Calculated properties

HISS gives an O vacancy with 2 N in place of 2 O beside it near the interface of amorphous SiO2 on amorphous InGaZnO4 (model 2) (2.3 Å into the amorphous InGaZnO4 from interface 1) (remark: one site in one model; the defect moves or rebonds away from this site; an unsure charge correction; a lower structure may be missing; involves a charge at which two N have bonded as N2 or its anion; its depth differs with its charge; not checked against measurements) a passivation reaction energy (negative if exothermic) exchanging atoms with N<sub>2</sub> molecules and O<sub>2</sub> molecules, Fermi level at mid-gap of amorphous InGaZnO<sub>4</sub> of 2.88 eV.